DFT results

compound  symmetry  system  method  remark  result  experiment
LaAu  Cmcm  (010) surface plane, 17.0 Å film  PBEsol  -  work function 2.73 eV  -
Hf4Al2CN  P-3m1  (11-20) surface, 4.8 Å film  PET-OMat-S (machine-learned potential)  -  surface energy 2.05 J/m²  -
InAlO3  R3c  (11-20) surface plane, 7.8 Å film  PBE  -  surface energy 1.19 J/m²  -
MnFe2Co  P4mm  -  MEAM (force field)  -  volume 11.6 Å³ per atom  -
Ag  Fm-3m  (111) surface, 12.0 Å film  BLYP  -  work function 4.13 eV  work function 4.5 eV (single crystal, (111) face, 298 K, UPS secondary electron cutoff)
TiNbCN  R3m  (11-20) surface, 4.6 Å film  PBE  -  surface energy 2.92 J/m²  -
GeO2  -  (001) film, about 11 Å thick  PBEsol  -  ionization potential 7.86 eV  -
MgZnSc4O8  F-43m  -  PBEsol  -  density 3.981 g/cm³; mean distance to the nearest neighbour 2.044 Å; lattice constant a 8.721 Å; mean distance from Sc to its 6 nearest neighbours 2.106 Å  -
Ge3Si3N8  R-3m  neutral silicon monovacancy, 28-atom cell  PBEsol  doubtful  net spin moment of the cell 0.001 μB; largest spin moment on one atom 0.000 μB  -
FeNi2  I4/mmm  chromium atom occupying an iron lattice site, 1 in 9  MACE-MPA-0 (machine-learned potential)  -  substitution energy 0.29 eV  -
SiGe5N8  I-4  sulfur atom occupying a nitrogen lattice site (next to 2 Ge and 1 Si), 6.25% S  PBE  -  theoretical widest gap near the Fermi level 1.155 eV; theoretical gap between filled and empty levels 0.000 eV  -
GaAlN2  Cm  As substituting for N (site 4 of 6), 1 in 18  HSE06@PBE  -  theoretical widest gap near the Fermi level 2.859 eV; theoretical gap between filled and empty levels 2.859 eV  -
C54 titanium digermanide  Fddd  (001) surface plane, 6.6 Å film  LDA  doubtful: it includes the strain energy of another functional's geometry  surface energy 1.95 J/m²  -
beta-trisilicon tetranitride  -  (0001) surface plane, 7.3 Å film  HSE06  -  ionization potential 6.57 eV  -
ScAl3N4  Cm  -  PET-OMAD-S (machine-learned potential)  -  volume 11.3 Å³ per atom  -
In2Ga3Sb5  Imm2  (100) surface plane, 4.4 Å film  WC  doubtful: it includes the strain energy of another functional's geometry  surface energy 0.44 J/m²  -
stannite-type copper cadmium tin selenide  -  neutral tin monovacancy, 32-atom cell  r2SCAN  doubtful: the moment doesn't fit the electron count, so bands are partly filled on this k-mesh  net spin moment of the cell 0.626 μB; largest spin moment on one atom 0.035 μB  -
Zn5S4Te  I-4m2  (100) surface plane, 5.9 Å film  PBEsol  doubtful: the cells may differ in a second way, such as a distortion that only some of them made, so their differences needn't come from the stated change  electron affinity 3.74 eV  -
PdAu  P4/nmm  -  PBEsol  doubtful  density of states within about 0.2 eV of the Fermi level 0.839 states/eV per atom  -
GeSiN2O  Cm  -  PBE  -  volume 13.1 Å³ per atom  -
α-cristobalite silicon(IV) oxide  -  (001) surface plane, 7.0 Å film  r2SCAN+D3(BJ)  doubtful: it includes the strain energy of another functional's geometry  surface energy 2.27 J/m²  SiO2 (phase not stated): mean surface energy 0.287 J/m² (surface free energy in vacuo)
AlInGa4As6  Cm  (010) surface plane, 6.1 Å film  HSE06@PBE  -  theoretical smallest direct gap 1.081 eV  -
GeSb2STe3  R3m  sheet, 2 layers  HSE06  -  theoretical band gap 0.29 eV  -
Mg4Zn3O7  C2/m  nitrogen atom occupying an oxygen lattice site (site 4 of 4), 1 in 21  PBE  -  substitution energy 5.09 eV  -